DFT results

| formula | system | method | remark | ¹⁷O C_Q [MHz] | η$_{Q}$ |
|---|---|---|---|---|---|
| a-InGaZnO$_{4}$ obtained at a quenching rate of 270 K ps⁻¹ | O atom (bonded to 1 In, 1 Ga and 2 Zn; 3.26 Å from the defect) at an O vacancy (charge +2; the missing O was bonded to 1 In, 1 Ga and 1 Zn; nearest metals Zn at 1.7 Å, In at 2.1 Å, Ga at 2.9 Å, Zn at 3.2 Å and Zn at 3.5 Å) | r2SCAN | such values missed their lab check; a learned potential made the glass; includes a lasting rearrangement of the glass | 4.05 | 0.28 |